{"formula": "low-density a-InGaZnO4 model with ρ = 5.53 g·cm⁻³", "case": "In atom (with a share of the trapped electrons; neighbours O at 2.14, 2.18 and 2.22 Å; nearest metal In at 3.05 Å; 4.12 Å from the defect) at interstitial H (charge -1; as a hydroxyl; nearest metals Ga at 2.4 Å, Ga at 2.5 Å, Zn at 2.5 Å, Zn at 2.7 Å and In at 2.9 Å)", "xc": "LAK on r2SCAN geometries", "remark": "such values missed their lab check, which had only other elements; a learned potential made the glass; metals trap two of the electrons, and in HSE06 such forms are almost never as stable as charge +1; includes a lasting rearrangement of the glass", "QCC C_Q for In-115 [MHz]": -193, "EFG asymmetry parameter η": 0.52}